{"compound": "Cr5Te8", "space_group": "No. 164", "method": "DFT-r2SCAN", "energy of formation [eV/atom]": -0.43}
{"compound": "SnCr", "space_group": "No. 146", "method": "DFT-r2SCAN", "energy of formation [eV/atom]": 0.19}